* one In atom on free-standing graphene with a single C vacancy under 6% biaxial tensile strain, in its adsorbed configuration: r2SCAN+rVV10 Bader charge on the In atom 1.19 e, Hirshfeld moment on In 0.14 Bohr magnetons, total spin moment M_tot 1 Bohr magnetons, shortest In-C distance 2.03 Å